Simulation summary

* amorphous InGaZnO4 of low density (5.53 g/cm³), In atom (neighbours O at 2.06, 2.08, 2.10, 2.21 and 2.40 Å; nearest metal Ga at 3.00 Å; 4.39 Å from the defect) at an O vacancy holding one H (charge 0; as H on metal; the missing O was bonded to 2 In and 1 Ga; nearest metals In at 1.9 Å, Ga at 2.0 Å, In at 2.2 Å, Zn at 3.9 Å and Zn at 3.9 Å): LAK on r2SCAN geometries (remark: a learned potential made the glass; this form is never the stable one in HSE06) s-orbital spin population in the atom's PAW sphere 0.003 electrons, p-projected spin density integrated over the atomic PAW sphere -0.001 electrons, d-orbital spin population in the atom's PAW sphere 0.001 electrons
* amorphous Ga2O3, Ga atom (neighbours O at 1.82, 1.83, 1.87 and 1.88 Å; nearest metal Ga at 2.99 Å; 4.13 Å from the defect) at an O vacancy holding one H (charge 0; as H on metal; the missing O was bonded to 3 Ga; nearest metals Ga at 1.2 Å, Ga at 1.8 Å, Ga at 2.5 Å, Ga at 3.1 Å and Ga at 3.2 Å): HSE06 on r2SCAN geometries (remark: a learned potential made the glass; this form is never the stable one in HSE06) s-orbital spin population in the atom's PAW sphere 0.002 electrons, p-projected spin density integrated over the atomic PAW sphere 0.002 electrons, d-orbital spin population in the atom's PAW sphere 0.001 electrons
* amorphous multicomponent oxide with In, Ga and Zn cations in a mole ratio of 2:1:1, O atom (neighbours Ga at 1.90 Å (which has 4 O), In at 2.11 Å (4 O), In at 2.17 Å (5 O); 2.44 Å from the defect) at an O vacancy (charge +1; the missing O was bonded to 3 In and 1 Zn; nearest metals In at 2.1 Å, Zn at 2.2 Å, In at 2.3 Å, In at 2.5 Å and Ga at 3.3 Å): LAK on r2SCAN geometries (remark: a learned potential made the glass; it may ionize in a larger cell; this form is never the stable one in HSE06) s-orbital spin population in the atom's PAW sphere 0.010 electrons, p-projected spin density integrated over the atomic PAW sphere 0.028 electrons
* non-crystalline In-Zn oxide of metal composition In:Zn = 1:2, Zn atom (neighbours O at 1.97, 1.98, 2.03 and 2.11 Å; nearest metal Zn at 2.90 Å; 3.22 Å from the defect) at interstitial H (charge 0; as H on metal; nearest metals Zn at 1.8 Å, Zn at 1.8 Å, In at 3.0 Å, In at 3.1 Å and Zn at 3.2 Å): r²SCAN (remark: a learned potential made the glass; the structure isn't a minimum in HSE06; this form is never the stable one in HSE06) s-orbital spin population in the atom's PAW sphere -0.002 electrons, p-projected spin density integrated over the atomic PAW sphere -0.001 electrons, d-orbital spin population in the atom's PAW sphere 0.004 electrons
* amorphous Ga-Zn oxide (Ga:Zn = 1:1), Zn atom (neighbours O at 1.92, 1.93 and 2.00 Å; H at 1.67 Å; nearest metal Zn at 2.69 Å; 1.67 Å from the defect) at interstitial H (charge 0; as H on metal; nearest metals Zn at 1.7 Å, Zn at 1.9 Å, Ga at 3.1 Å, Zn at 3.4 Å and Ga at 3.6 Å): HSE06 on r2SCAN geometries (remark: a learned potential made the glass; the structure isn't a minimum in HSE06; this form is never the stable one in HSE06) s-orbital spin population in the atom's PAW sphere 0.010 electrons, p-projected spin density integrated over the atomic PAW sphere 0.036 electrons, d-orbital spin population in the atom's PAW sphere 0.048 electrons
* amorphous multicomponent oxide with In, Ga and Zn cations in a mole ratio of 1:2:1, Zn atom (neighbours O at 1.89, 1.92, 1.99 and 2.15 Å; nearest metal In at 2.92 Å; 4.43 Å from the defect) at interstitial H (charge 0; as H on metal; nearest metals Zn at 1.7 Å, Ga at 2.5 Å, Ga at 2.8 Å, Ga at 2.9 Å and In at 2.9 Å): HSE06 on r2SCAN geometries (remark: a learned potential made the glass; this form is never the stable one in HSE06) s-orbital spin population in the atom's PAW sphere -0.001 electrons, p-projected spin density integrated over the atomic PAW sphere 0.001 electrons, d-orbital spin population in the atom's PAW sphere 0.003 electrons
* amorphous Ga-Zn oxide (Ga:Zn = 5:1), O atom (neighbours Ga at 1.89 Å (which has 5 O), Ga at 1.89 Å (4 O), Ga at 1.92 Å (3 O); 2.62 Å from the defect) at an O vacancy holding one H (charge 0; as H on metal; the missing O was bonded to 3 Ga; nearest metals Ga at 1.3 Å, Ga at 1.7 Å, Ga at 2.8 Å, Ga at 3.3 Å and Ga at 3.5 Å): HSE06 on r2SCAN geometries (remark: a learned potential made the glass; this form is never the stable one in HSE06) s-orbital spin population in the atom's PAW sphere 0.005 electrons, p-projected spin density integrated over the atomic PAW sphere 0.044 electrons
* amorphous In-Ga-Zn oxide (In:Ga:Zn = 1:3:2), Zn atom (neighbours O at 1.93, 1.99, 2.06, 2.11 and 2.14 Å; nearest metal Ga at 2.81 Å; 4.71 Å from the defect) at an O vacancy (charge +1; the missing O was bonded to 2 Ga and 1 Zn; nearest metals Ga at 1.6 Å, Zn at 1.9 Å, Ga at 2.5 Å, Ga at 3.0 Å and In at 3.5 Å): LAK on r2SCAN geometries (remark: a learned potential made the glass; it may ionize in a larger cell; this form is never the stable one in HSE06) s-orbital spin population in the atom's PAW sphere 0.005 electrons, p-projected spin density integrated over the atomic PAW sphere 0.003 electrons, d-orbital spin population in the atom's PAW sphere 0.001 electrons
* amorphous multicomponent oxide with In, Ga and Zn cations in a mole ratio of 2:1:2, Zn atom (neighbours O at 1.91, 1.95, 2.03 and 2.03 Å; H at 1.78 Å; nearest metal In at 2.91 Å; 1.78 Å from the defect) at an O vacancy holding two H (charge +1; as two H on metals; the missing O was bonded to 3 In and 1 Zn; nearest metals In at 2.0 Å, Zn at 2.1 Å, In at 2.3 Å, In at 2.5 Å and Zn at 3.6 Å): LAK on r2SCAN geometries (remark: a learned potential made the glass; the structure isn't a minimum in HSE06; this form is never the stable one in HSE06) s-orbital spin population in the atom's PAW sphere -0.013 electrons, p-projected spin density integrated over the atomic PAW sphere -0.009 electrons, d-orbital spin population in the atom's PAW sphere 0.090 electrons
* non-crystalline In-Ga oxide of metal composition In:Ga = 1:5, Ga atom (neighbours O at 1.76, 1.83, 1.85 and 1.90 Å; nearest metal Ga at 2.97 Å; 4.24 Å from the defect) at an O vacancy (charge +1; the missing O was bonded to 1 In and 2 Ga; nearest metals Ga at 2.1 Å, In at 2.1 Å, Ga at 2.6 Å, Ga at 2.9 Å and Ga at 3.4 Å): HSE06 on r2SCAN geometries (remark: a learned potential made the glass; it may ionize in a larger cell; this form is never the stable one in HSE06) s-orbital spin population in the atom's PAW sphere 0.008 electrons, p-projected spin density integrated over the atomic PAW sphere 0.008 electrons, d-orbital spin population in the atom's PAW sphere 0.001 electrons
* amorphous Ga-Zn oxide (Ga:Zn = 1:5), Zn atom (neighbours O at 1.93, 1.95 and 1.96 Å; nearest metal Ga at 2.67 Å; 4.94 Å from the defect) at an O vacancy holding one H (charge 0; as H on metal; the missing O was bonded to 1 Ga and 2 Zn; nearest metals Zn at 1.8 Å, Zn at 2.1 Å, Zn at 2.7 Å, Zn at 2.8 Å and Ga at 2.8 Å): HSE06 on r2SCAN geometries (remark: a learned potential made the glass; the structure isn't a minimum in HSE06; this form is never the stable one in HSE06) s-orbital spin population in the atom's PAW sphere 0.051 electrons, p-projected spin density integrated over the atomic PAW sphere 0.054 electrons, d-orbital spin population in the atom's PAW sphere 0.009 electrons
* amorphous multicomponent oxide with In, Ga and Zn cations in a mole ratio of 1:3:6, Ga atom (neighbours O at 1.79, 1.82, 1.86 and 1.89 Å; nearest metal Zn at 2.78 Å; 2.76 Å from the defect) at interstitial H (charge 0; as H on metal; nearest metals Zn at 1.8 Å, Ga at 2.8 Å, Zn at 2.9 Å, Zn at 3.0 Å and Zn at 3.2 Å): HSE06 on r2SCAN geometries (remark: a learned potential made the glass; the structure isn't a minimum in HSE06; this form is never the stable one in HSE06) s-orbital spin population in the atom's PAW sphere -0.001 electrons, p-projected spin density integrated over the atomic PAW sphere -0.002 electrons, d-orbital spin population in the atom's PAW sphere -0.001 electrons